First-principles data

Crystal; Theory; Depth of the (+1/−1) charge-state transition level [eV]; Correlation energy (U) [eV]
Al48N48 containing sulfur as an impurity; VASP (PBEsol, Makov-Payne); -0.166; 0.449